Computed values

Crystal; Space group; Case; Functional; Lattice energy from HSE06 with the Tkatchenko–Scheffler dispersion correction [kJ mol⁻¹]
sulfur; Pnnm; scheme: MBD, parts: molecules; HSE06+TS (on r2SCAN+rVV10's structures); 91.8